| crystal | symmetry | case | method | remark | step dipole moment per period (positive if it lowers the work function) [D] |
|---|---|---|---|---|---|
| NiAl | Pm-3m | step along [010] on the Al-ended (100) surface, unreconstructed, one layer high, from the vicinal (201) surface with terraces 5.7 Å wide, lowest-energy edge termination in PBEsol at midway chemical potentials, whose least coordinated atom is Al with 8 neighbours, with 0.5 fewer Al atoms per period than the crystal and its terraces would have | PBEsol | such dipoles came out smaller than the few measured ones | -0.164 |